Q: What does r²SCAN+rVV10 give for a surface Al atom (bonded to 3 N, and to Cl of the adsorbate; 1.8 Å below the adsorbate-free surface's top heavy atom) beside intact adsorbed AlMe2Cl on F/AlN(0001) at θ = 0.75 F per surface Al (areal coverage of 1.00 per square nanometer) (remark: the slab has an unscreened polarization field; at best metastable, as a reacted form is lower; a bond of the surface opens)?
A: The shortest bond length Al-N is 1.86 Å, the longest bond length Al-N is 1.88 Å and the bond length Al-Cl (to the adsorbate) is 2.27 Å.